DFT results

At the PET-OMat-S (machine-learned potential) level, LiInTe2 (P-3m1) (-0.75% uniaxial strain along [11-20]) shows a lowest optical phonon at the zone centre (negative if imaginary) of 74.16 cm⁻¹.
According to r2SCAN meta-GGA, CrCo3 (Pm-3m, #221) has a lowest optical phonon at the zone centre (negative if imaginary) of 188.5 cm⁻¹.
At the HSE12s level, MoAlB4 (P6/mmm) shows a lowest optical phonon at the zone centre (negative if imaginary) of 150.9 cm⁻¹.
At the DFT (PBEsol) level, La2GaFeO6 (R-3, #148) (remark: not the ground state) shows a lowest optical phonon at the zone centre (negative if imaginary) of -34.38 cm⁻¹.
At the r2SCAN meta-GGA level, VPd2 (Cmcm, #63) (on the lattice of VCu2) shows a lowest optical phonon at the zone centre (negative if imaginary) of 140.1 cm⁻¹.
At the r2SCAN meta-GGA level, BaTiN2 (I-42d, #122) (at 5 GPa) shows a lowest optical phonon at the zone centre (negative if imaginary) of 86.53 cm⁻¹, a mean electronic relative permittivity of 7.059, a long-wavelength refractive index (mean over directions) of 2.657 and a birefringence (extraordinary less ordinary index) of -0.167.
According to DFT (PBEsol), NbW3 (Immm) (at 8 GPa) has a lowest optical phonon at the zone centre (negative if imaginary) of 157.7 cm⁻¹.
At the r2SCAN meta-GGA level, La4NiIn3 (Pmm2) shows a lowest optical phonon at the zone centre (negative if imaginary) of -32.44 cm⁻¹.
At the r2SCAN meta-GGA level, KSrHgBi (F-43m) shows a lowest optical phonon at the zone centre (negative if imaginary) of 40.52 cm⁻¹.
According to DFT (PBEsol), V3GaO6 (R3) (on the lattice of ScV3O6) has a lowest optical phonon at the zone centre (negative if imaginary) of 144.8 cm⁻¹.
According to HSE06 hybrid DFT, InAl3SbAs3 (P3m1) (-1.5% biaxial strain in the (10-10) plane) has a lowest optical phonon at the zone centre (negative if imaginary) of 38.40 cm⁻¹.
According to MACE-MPA-0 (machine-learned potential), SrIr2O6 (P-31m, #162) has a lowest optical phonon at the zone centre (negative if imaginary) of 94.70 cm⁻¹.
According to r2SCAN meta-GGA, La2S2Te (P-3m1) has a lowest optical phonon at the zone centre (negative if imaginary) of 76.54 cm⁻¹, a mean lattice thermal conductivity at 300 K of 4.292 W/(m K), a lattice thermal conductivity across the c axis at 300 K of 4.161 W/(m K), a lattice thermal conductivity along the c axis at 300 K of 4.554 W/(m K) and a mean lattice thermal conductivity at 300 K with a single isotope of each element of 4.349 W/(m K).
At the r2SCAN meta-GGA level, TiVCr4 (F-43m) (on the lattice of TiTaCr4) shows a lowest optical phonon at the zone centre (negative if imaginary) of 210.9 cm⁻¹.
According to vdW-DF2, AgH4WNS4 (I-4, #82) has a lowest optical phonon at the zone centre (negative if imaginary) of -189.7 cm⁻¹.
According to DFT (PBEsol), Li2ZnAsS4 (I-42m, #121) has a lowest optical phonon at the zone centre (negative if imaginary) of 62.62 cm⁻¹.
According to DFT (PBEsol), BaLa2Cd (P4mm, #99) has a lowest optical phonon at the zone centre (negative if imaginary) of 51.61 cm⁻¹.
According to DFT (PBEsol), 4H-ZnS (P63mc, #186) (+2.25% shear strain between [1-100] and [11-20]) has a lowest optical phonon at the zone centre (negative if imaginary) of 54.71 cm⁻¹, a mean electronic relative permittivity of 6.065 and a long-wavelength refractive index (mean over directions) of 2.463. In the lab, unstrained ZnS (cubic, F-43m) shows a refractive index of 2.4 (at 632 nm, 298 K). In the lab, unstrained ZnS (phase not stated) shows an electronic permittivity of 5.2 (optical dielectric constant).
According to DFT (PBEsol), Al7PAs5Sb (R3m) has a lowest optical phonon at the zone centre (negative if imaginary) of 36.14 cm⁻¹.
At the PET-MAD-S 1.6 (machine-learned potential) level, HfInZn (P4/nmm) shows a lowest optical phonon at the zone centre (negative if imaginary) of 32.61 cm⁻¹.
According to r2SCAN meta-GGA, Sc2ZnAl3 (R-3m, #166) (+1.5% biaxial strain in the (0001) plane) has a lowest optical phonon at the zone centre (negative if imaginary) of 117.8 cm⁻¹.
According to r2SCAN meta-GGA, ordered Hf0.5Zr1.5P (I4mm, #107) has a lowest optical phonon at the zone centre (negative if imaginary) of 97.97 cm⁻¹.
According to r2SCAN meta-GGA, Ba2CuO2Br (R-3m) has a lowest optical phonon at the zone centre (negative if imaginary) of 44.83 cm⁻¹, a mean lattice thermal conductivity at 300 K of 4.235 W/(m K), a lattice thermal conductivity across the c axis at 300 K of 4.552 W/(m K), a lattice thermal conductivity along the c axis at 300 K of 3.600 W/(m K) and a mean lattice thermal conductivity at 300 K with a single isotope of each element of 4.270 W/(m K).
At the r2SCAN meta-GGA level, Mg2AgGaTe4 (I-42m, #121) (+3% uniaxial strain along [001]) shows a lowest optical phonon at the zone centre (negative if imaginary) of 41.38 cm⁻¹.
At the DFT (PBEsol) level, MoCu2Au2 (P-3m1) shows a lowest optical phonon at the zone centre (negative if imaginary) of 30.34 cm⁻¹.
According to PET-OMat-S (machine-learned potential), ZnAl2SnAs4 (I-42m, #121) has a lowest optical phonon at the zone centre (negative if imaginary) of 81.22 cm⁻¹.
According to DFT (PBEsol), SrPdIn (C2/m, #12) has a lowest optical phonon at the zone centre (negative if imaginary) of 74.83 cm⁻¹, an electron-phonon coupling constant λ of 0.352 and an electrons' mean free path at 300 K of 7.326 nm.
At the DFT (PBEsol) level, KNa2BiBr6 (R3, #146) (+1.6% biaxial strain in the (0001) plane) shows a lowest optical phonon at the zone centre (negative if imaginary) of 41.75 cm⁻¹.
At the r2SCAN meta-GGA level, HfPtAl (P63/mmc, #194) shows a lowest optical phonon at the zone centre (negative if imaginary) of -49.97 cm⁻¹.
According to r2SCAN meta-GGA, Pd5In (Cmmm) has a lowest optical phonon at the zone centre (negative if imaginary) of 112.4 cm⁻¹.
At the PET-OMat-S+D3(BJ) (machine-learned potential) level, ordered Cd0.5Zn0.5S0.75Se0.25 (R3m, #160) shows a lowest optical phonon at the zone centre (negative if imaginary) of 32.97 cm⁻¹.
At the r2SCAN meta-GGA level, Sc3In2GaN6 (P3m1, #156) shows a lowest optical phonon at the zone centre (negative if imaginary) of 58.04 cm⁻¹, a mean lattice thermal conductivity at 300 K of 32.84 W/(m K), a lattice thermal conductivity across the c axis at 300 K of 41.06 W/(m K) and a mean lattice thermal conductivity at 300 K with a single isotope of each element of 33.06 W/(m K).